Calculated properties

With rev-vdW-DF2, we obtain for the band of the rock of CH3 bonded to C (mixed with the wag of CH2 bonded to C and Zn; the 4th highest in wavenumber of 5 such; 2 modes per cell) at the reacting site after the step ZnEt2 → ZnEt* + Et* on bare Mo(110) (1.1 nm² cell) (remark: such values missed their lab check in r2SCAN+rVV10; the product may have lower forms) an intensity-weighted band center in the harmonic approximation of 914 cm^-1.
Calculations on the ligand transfer F* + In(CH3)3 → CH3* + InF(CH3)2, which hands CH3 to a top Si atom (originally bonded to 3 O and 1 F) on amorphous SiO2 with 4.1 F per nm² (1.45 nm² cell) with transition-state theory on ωB97M-V//r2SCAN+rVV10 with a CCSD(T) cluster correction (remark: r2SCAN+rVV10 missed its lab check on barriers; one patch of a glass that a learned potential made; the surface is metastable, as it has a lower form) yield a log10 of the rate in s⁻¹ at which a free site reacts over the barrier with the gas at 1 Torr, 150 °C of -10.8, a log10 of the rate in s⁻¹ at which a free site reacts over the barrier with the gas at 1 Torr, 250 °C of -8.8, a log10 of the rate in s⁻¹ at which a free site reacts over the barrier with the gas at 1 Torr, 350 °C of -7.4, a lg(k/s⁻¹) at 150 °C, reactant already adsorbed of -6.5, a lg(k/s⁻¹) at 250 °C, reactant already adsorbed of -3.2 and a lg(k/s⁻¹) at 350 °C, reactant already adsorbed of -0.9.
Calculations on an O atom (bonded to C, and to Pd of the surface; accepting an H bond from O) of intact adsorbed acetylacetone (enol) on bare Pd(111) (coverage 0.95 per nm²) with PBEsol ΔSCF on r2SCAN+rVV10 geometries (remark: not checked against measurements) yield a core-level O 1s binding-energy shift (relative to O bonded to C in gaseous Hacac, after adding the adsorbate-free surface's work function) of -1.51 eV.
With HSE06 on r2SCAN geometries, we obtain for an O atom (bonded to 1 In and 3 Zn; 3.47 Å from the defect) at interstitial H (charge -1; as a hydroxyl; nearest metals Zn at 2.5 Å, In at 2.5 Å, Zn at 2.5 Å, In at 2.9 Å and Zn at 3.1 Å) in In-Zn-O in the amorphous phase (In:Zn at. ratio 2:1) (remark: such values missed their lab check; a learned potential made the glass; it may ionize in a larger cell; metals trap two of the electrons, and in HSE06 such forms are almost never as stable as charge +1) a C_Q(¹⁷O) of -1.89 MHz.
Calculations on free-standing WSi2N4 monolayer with C on an outer N site with rev-vdW-DF2 (remark: depends on the cell's size; not checked against measurements) yield a formation energy when neutral (from graphite and N2 gas) of 3.13 eV.
With r2SCAN molecular dynamics, we obtain for the recoil ejection of O from the surface of fluorinated monoclinic HfO2(001), with 7.6 bridging F per nm² (kick 50° from the outward normal at a random open azimuth to the O atom, which has 2 O-Hf bonds to the surface and lies 0.21 Å below the highest atom, 1.06 nm² cell at 0 K, one trajectory after a recoil of 16.74 eV) a restoring force on O at 5.84 fs of 2.36 eV/Å, a restoring force on O at 12.24 fs of 5.32 eV/Å, a restoring force on O at 20.28 fs of 3.10 eV/Å, a restoring force on O at 32.16 fs of 1.36 eV/Å, a restoring force on O at 47.57 fs of 0.27 eV/Å and a restoring force on O at 63.66 fs of 0.08 eV/Å.
With r2SCAN + T-matrix and Boltzmann transport, we obtain for Cd substituting for In in bixbyite In2O3 (space group No. 206) (C2 site of the In sublattice, net charge -1, 1x10^20 defects per cm^3, ignoring scattering by free electrons and holes) (remark: this method missed its lab check on dopants that give free carriers; the defect's scattering is probably a little low) a reduction in lattice thermal conductivity at room temperature of 3.8 % and a defect-induced thermal resistivity at room temperature of 3.0 m K/kW.
Calculations on the reaction CH3(g) + H* → CH4(g) (abstraction by a radical) at a surface Sn atom next to Ge on H-covered Ge(001)-2×1 (2.56 nm² cell) with rev-vdW-DF2//r2SCAN+rVV10 (remark: r2SCAN+rVV10 missed its lab check on barriers; no saddle was found; the barrier from the intact adsorbed state is unknown) yield an overall activation energy, largest rise from any state to a later one, with desorption included of 0.12 eV.
With r2SCAN ΔSCF on r2SCAN+rVV10 geometries, we obtain for a C atom (in C3H10NOSn; bonded to 3 H and Sn) of the adsorbed product of the step O-SnMe(NMe2)2* + H2O → O-SnMe(NMe2)(OH)* + HNMe2 (earlier: SnMe(NMe2)3 binds at O-H and loses NMe2 as HNMe2) on amorphous InGaZnO4 with 6.9 OH per nm² (coverage 0.86 per nm²) (remark: not checked against measurements; one small patch, and a learned potential made the glass; the surface is metastable, as it has a lower form; the product may have lower forms) a core-level C 1s binding-energy shift (relative to C bonded to 3 H and Sn in gaseous SnMe(NMe2)3) of -0.23 eV, an initial-state part of the C 1s shift (relative to C bonded to 3 H and Sn in gaseous SnMe(NMe2)3) of 0.59 eV and a final-state (screening) part of the C 1s shift (relative to C bonded to 3 H and Sn in gaseous SnMe(NMe2)3) of -0.82 eV.
With HISS, we obtain for a pair made of substitutional Al and substitutional Se in Si-I (M_tot = 0 μ_B at q = +1, M_tot = 1 μ_B at q = 0) (remark: such values missed their lab check) a 0 K emission peak width (FWHM) for capture of a CBM electron by the +1 charge state of 0.07 eV and a free-to-bound emission linewidth at 0 K (hole capture in charge state 0) of 0.08 eV.
Calculations on vacancy-compensated Be-doped Pca2₁ HfO2, Be on 3.12% of cation sites and vacancies on 1.56% of O sites (ε_biax = -2%, (111) film, one Hf31BeO63 SQS, monodomain, axes: 1 long, 3 along P (P = 0 in fluorite)) with r2SCAN meta-GGA (remark: not checked against measurements) yield a C11 of 410 GPa, a C22 of 408 GPa, a C33 of 385 GPa, a C23 of 137 GPa, a C13 of 131 GPa and a C12 of 171 GPa.
With r2SCAN molecular dynamics, we obtain for a lattice W atom given an initial recoil energy in WSe2 (2H stacking, CN = 6 (Se), 150-atom cell, 0 K, cell parameters from r2SCAN+rVV10, launched in the [0.69 0.31 -1 -0.51] direction, 31° off the nearest bond, miss distance 1.3 Å from the Se atom 2.2 Å in front) (remark: not checked against measurements) a stored defect energy after relaxation (27.1 eV PKA) of 9.30 eV and a stored defect energy after relaxation (29.7 eV PKA) of 9.31 eV.
Calculations on an O atom (neighbours Ga at 1.84 Å (which has 4 O), Zn at 2.02 Å (4 O), In at 2.04 Å (5 O)) in a-In–Ga–Zn–O with cation ratio In:Ga:Zn = 2:3:1 (quenched sample no. 1, free of defects, convolved with a 1 eV broadening function, energies calibrated on the observed peak of ZnO) with r2SCAN with half a core hole (remark: not checked against measurements; a learned potential made the glass) yield an O K-edge XANES peak height (absolute cross section, peak 1 of 3) of 1.07 Mb, a peak absorption cross section at the oxygen K edge (2nd peak out of 3) of 0.68 Mb and an O K-edge absorption cross section at the 3rd of 3 peaks of 0.63 Mb.
Calculations on the aqueous oxidation of the Si-As bond of SiH2(OH)-AsH2 (a cluster model of arsenic-doped silicon) by ClO⁻ (+3 explicit H₂O, c(etchant) = 1 mol/L, stepwise oxidation, alternative to the most favorable path found) with PBE0-D3(BJ)/SMD//B3LYP-D4 (remark: this method missed its lab check; only the oxidant's O transfer was searched, and its Cl transfer may be much faster) yield a largest free energy barrier at 25 °C measured from the reactants or any preceding minimum of 42.6 kJ/mol.
With rev-vdW-DF2, we obtain for SiH4 on the (111) face of iridium precovered by N,N′-dimethylacetamidinate at 2.5 per nm² (1.61 nm² cell, Me-amd: N,N'-dimethylacetamidinate) (remark: a pose with a barely broken bond is lower; an adsorbed state may be short-lived; only a state on top of the layer, and a chemisorbed one may have been missed; it may split as it lands) a largest Si-H bond length inside the adsorbate of 1.50 Å.
With r2SCAN ΔSCF, we obtain for an In atom (neighbours O at 2.07, 2.13, 2.18 and 2.19 Å; H at 1.85 Å; nearest metal In at 3.15 Å; 1.85 Å from the defect) at an O vacancy holding two H (charge 0; as two H on metals; the missing O was bonded to 3 In; nearest metals In at 2.0 Å, In at 2.1 Å, In at 2.2 Å, In at 3.3 Å and Zn at 3.3 Å) in In-Zn-O in the amorphous phase (In:Zn at. ratio 5:1) (remark: not checked against measurements; a learned potential made the glass) a core-electron binding energy shift ΔCEBE of In 3d from the In mean in the defect-free film of 0.42 eV.
Calculations on Zr-doped MgZnO2 (Pmc2₁), 6.25% Zr_Mg, 1.3×10²¹ cm⁻³ (ordered alloy, periodically repeated neutral dopants, lattice constants fixed at the undoped r2SCAN values, no SOC) with LAK on r2SCAN geometries (remark: not checked against measurements) yield a mean energy of the lowest Zr d resonance in the conduction band relative to the VBM of 4.98 eV, a minimum energy of the lowest Zr d level in the CB, measured from the valence band maximum of 4.87 eV, a lowest Zr d conduction-band resonance, upper edge above the VBM of 5.10 eV, an occupancy of the lowest-energy Zr d-like state in the CB of 0.0 % and a PDOS weight on Zr of the lowest Zr-d conduction-band level of 74 %.
Calculations on RuH2(PF3)4 adsorbed on Ru(0001) precovered with 5.7 NH per nm² (1.59 nm² cell) with r2SCAN+rVV10//rev-vdW-DF2 (remark: the same calculation in rev-vdW-DF2 missed its lab check on clean surfaces; an adsorbed state may be short-lived; only a state on top of the layer, and a chemisorbed one may have been missed; it may split as it lands) yield a ΔE_ads (negative for stable adsorption) of -0.89 eV.
Calculations on H interstitial in amorphous In-Hf-Zn-O (In:Hf:Zn = 3:1:2) (averaged over sites, E_F = CBM, ½H2 reference) with HSE06 hybrid DFT (remark: a learned potential made the glass; not checked against measurements; some of its traps are shallow in r2SCAN, and may ionise in a larger cell) yield a formation energy at charge -1 of 0.37 eV.
Calculations on SiH3Cl* → SiH3* + Cl* over Si-terminated NiSi2(111) in the presence of 1.7 PF3 per nm² (A = 1.15 nm²) with optB88-vdW//rev-vdW-DF2 (remark: the same calculation in rev-vdW-DF2 missed its lab check on clean surfaces' barriers; any barrier to entering the layer is left out; only an estimate, as no saddle converged) yield an apparent activation energy relative to the gas-phase reactant of 0.09 eV.
With r2SCAN on PBEsol geometries, we obtain for randomly distributed substitutional Rh on Co sites in CoSi2 (space group No. 225) (concentration 36% on the cobalt sublattice, 12.1 per 100 sites overall) a DOS at E_F of 0.28 states/(eV atom).
Calculations on the product complex of the gas-phase ligand exchange Ru(acac)2(CO)2 + AlCl3 → Ru(acac)Cl(CO)2 + Al(acac)Cl2 (singlet; acac: acetylacetonate) with PBE0-D3(BJ)//ωB97X-D3(BJ) (remark: not checked against measurements) yield an enthalpy at 298 K with respect to the infinitely separated reactants of -195.3 kJ/mol.
With r2SCAN meta-GGA, we obtain for an O atom (bonded to 3 Ga; 3.30 Å from the defect) at interstitial H (charge -1; as a hydroxyl; nearest metals Ga at 2.3 Å, Ga at 2.5 Å, Ga at 2.7 Å, Ga at 2.8 Å and Ga at 3.0 Å) in Ga2O3 with an amorphous structure (remark: not checked against measurements; a learned potential made the glass; metals trap two of the electrons; includes a lasting rearrangement of the glass; without the cell's charged background, about 0.2 eV higher per unit of positive charge; with the core hole its sign may differ) an initial-state ΔBE(O 1s) vs. the O mean in the defect-free film of -0.26 eV and a change in the atom's initial-state O 1s binding energy on introducing the defect of -0.36 eV.
With PBE0-D3(BJ)//ωB97X-D3(BJ), we obtain for cleavage of the Cr(CO)4–PH3 bond in gas-phase Cr(CO)4(PH3) (remark: not checked against measurements) a bond dissociation energy D_0 of 1.46 eV.
With HSE06 hybrid DFT, we obtain for a pair made of Ca substituting for Al and Ca substituting for Al in α-Al2O3 (q = -1, S = 1/2, approximately C1 symmetry) a total spin population on the Al atoms of -0.01 electrons, a total spin population on the Ca atoms of 0.01 electrons and a total spin population on the O atoms of 1.00 electrons.
Calculations on Al_i migration in Mo3Si (space group No. 223) with r2SCAN meta-GGA (remark: not checked against measurements) yield an energy of the true interstitial relative to the lowest-energy configuration, in which it occupies a host site of 0.05 eV.
Calculations on interstitial O near the interface of SiO2 on 4H-SiC(11-20) (0.6 Å into the amorphous SiO2 from interface 1, bonded to 2 Si at charge +2, bonded to 2 Si at charge -2) with HSE06 hybrid DFT (remark: one site in one model; a metastable level; the defect moves or rebonds away from this site; this method missed its lab check) yield a position of the +2/+1 charge transition level relative to the valence-band maximum of 4H-SiC of 1.22 eV, a +2/+1 transition level below the CBM of 4H-SiC of 1.91 eV, an E(+2/+1) − E_V, with E_V of amorphous SiO2 of 3.62 eV, a separation between the amorphous SiO2 conduction-band edge and the +2/+1 trap level, E_C − E_t of 3.85 eV, a position of the +1/0 charge transition level relative to the valence-band maximum of 4H-SiC of 0.82 eV and a +1/0 transition level below the CBM of 4H-SiC of 2.31 eV.
With r2SCAN+rVV10, we obtain for near-interface V_O, amorphous Al2O3 on 1L MoS2 (3-coordinated site (all Al) in amorphous Al2O3, 5.3 Å away from interface 2) (remark: one site in one model; a nearby site is lower; a lower state of another sort isn't counted; not converged with the cell's size; a lower structure may be missing; the same calculation in HSE06 missed its lab check) an effective electron correlation energy, U_eff, of the defect in charge state +1 of -1.18 eV.
Calculations on the system of one Cl atom and an unsupported 1H-WS2 monolayer with one vacant S site in its upper face with r2SCAN+rVV10 (remark: bonds of the sheet break open; the atom probably desorbs more easily than it passes) yield a zero-point correction to the barrier to pass through the sheet from where it lands (from above) of -0.01 eV.
Calculations on Cl on S's site next to Nb on Mo's site in 2H-MoS2 (space group P63/mmc) (2H polytype, at the measured lattice, charge 0, atom: Mo with 5 S at 2.39 to 2.40 Å and 1 Cl at 2.47 Å, 2.5 Å from the defect) with PBEsol ΔSCF on r2SCAN geometries (remark: such values missed their lab check, which had only other elements) yield a Mo 3d core-electron binding energy shift (ΔCEBE) relative to the pristine lattice of 0.11 eV.
Calculations on In_Si at the C core of the 90° Shockley partial dislocation in SiC (space group No. 216) (Burgers vector 1/6⟨112⟩, line along ⟨110⟩, glide plane (111), core structure: glide set, with the double-period reconstruction, one defect per 12.3 Å of line) with r2SCAN meta-GGA yield a d_min(In–X) in bulk, X = any neighboring atom, charge state -1 of 2.12 Å and a Löwdin charge of In in the bulk, charge state -1 of 0.66 e.
Calculations on the reaction GaCl3(g) + NH2* → NH(GaCl2)* + HCl(g) (exchange with a surface group; the two bonds swap partners) at a surface Ga atom on otherwise unpassivated GaN(10-10) surface (neighbouring N site occupied by H, cell area 1.32 nm²) with ωB97M-V//r2SCAN+rVV10 (remark: not checked against measurements; other bonds change too; the saddle covers only part of the step) yield an overall activation energy, largest rise from any state to a later one, with desorption included of 3.28 eV.